## RbLuSe2 (R-3m, No. 166), NSP calculation
DFT (r2SCAN) results
formation energy from the elements: -1.96 eV/atom

## Rh2GeSb (Pmc21, No. 26)
DFT (r2SCAN) results
formation energy from the elements: -0.55 eV/atom

## RbKTiO2(O2) (Cc)
hybrid DFT (HSE06) results
formation energy from the elements: -2.10 eV/atom

## Ca5Pb6Bi4Te18 (C2/m, No. 12)
r²SCAN+rVV10 results
formation energy from the elements: -0.78 eV/atom

## La2MgSi2 (Cmmm, No. 65)
DFT (r2SCAN) results
formation energy from the elements: -0.65 eV/atom

## Ag3PO4 (P-43n)
DFT (r2SCAN) results
formation energy from the elements: -1.22 eV/atom
observed: formation enthalpy = -988.31 kJ/mol

## Ni6Ga2O9 (P-31m, No. 162)
r²SCAN+U results
formation energy from the elements: -1.46 eV/atom

## Li4Cu2AsP (Pmn21, No. 31)
DFT (r2SCAN) results
formation energy from the elements: -0.52 eV/atom

## La4Sn3 (I-43d, No. 220)
DFT (r2SCAN) results
formation energy from the elements: -0.93 eV/atom

## Na14Cd3Sb4O20 (P-1)
DFT (r2SCAN) results
formation energy from the elements: -1.70 eV/atom

## Zr5Ge4 (P4/m, No. 83)
DFT (r2SCAN) results
formation energy from the elements: -0.71 eV/atom

## TbMgAlTe4 (Pnma, No. 62)
r²SCAN+rVV10 results
formation energy from the elements: -1.07 eV/atom

## keatite (SiO2) (P43212)
DFT (r2SCAN) results
formation energy from the elements: -3.01 eV/atom
observed: SiO2 (alpha, P3121): formation enthalpy = -910.94 kJ/mol, or -3.1471 eV/atom (298 K)

## Li2GeSe3 (Cmc21, No. 36)
DFT (r2SCAN) results
formation energy from the elements: -0.90 eV/atom

## LiHF2 (R-3m, No. 166)
DFT (r2SCAN) results
formation energy from the elements: -2.46 eV/atom
observed: formation enthalpy = -225.22 kcal/mol (298 K)

## TiSn2O6 (P-421m, No. 113)
hybrid DFT (HSE06) results
formation energy from the elements: -2.17 eV/atom

## YPaO4 (C2/m, No. 12)
HSEsol results
formation energy from the elements: -3.98 eV/atom

## LuWO4 (P2/c, No. 13)
r²SCAN+U+rVV10 results
formation energy from the elements: -2.97 eV/atom

## CaPrGe3 (Cmcm, No. 63)
DFT (r2SCAN) results
formation energy from the elements: -0.68 eV/atom

## Ni2GaSi3 (R-3m, No. 166)
DFT (r2SCAN) results
formation energy from the elements: -0.38 eV/atom

## TlIn2O4 (Fd-3m, No. 227)
DFT (r2SCAN) results
formation energy from the elements: -1.47 eV/atom

## Ca3UO4(CO3)2 (C2/c)
hybrid DFT (HSE06) results
formation energy from the elements: -2.71 eV/atom

## ThZrO4 (P21, No. 4)
HSEsol results
formation energy from the elements: -3.79 eV/atom

## α-PbO
r²SCAN+rVV10 results
formation energy from the elements: -1.26 eV/atom
observed: formation enthalpy = -217.3 kJ/mol (litharge, 298 K)

## Hf10Tl2Ga3C6 (P-6m2, No. 187)
DFT (r2SCAN) results
formation energy from the elements: -0.82 eV/atom

## Cs2CoAl4Si2 (I4/mmm, No. 139)
r²SCAN+rVV10 results
formation energy from the elements: -0.14 eV/atom

## Co2BeSi (Fm-3m, No. 225)
DFT (r2SCAN) results
formation energy from the elements: -0.49 eV/atom

## In2Ga13RhO24 (P1)
r²SCANh results
formation energy from the elements: -2.00 eV/atom

## CuZr2(AsO4)3 (R-3c, No. 167)
DFT (r2SCAN) results
formation energy from the elements: -2.04 eV/atom

## Cu2BeSiSeS3 (Pc, No. 7)
hybrid DFT (HSE06) results
formation energy from the elements: -0.70 eV/atom

## Ba2HfSe4 (Cmce, No. 64)
r²SCAN+rVV10 results
formation energy from the elements: -2.04 eV/atom

## W3MoC4 (Fmm2, No. 42)
DFT (r2SCAN) results
formation energy from the elements: -0.17 eV/atom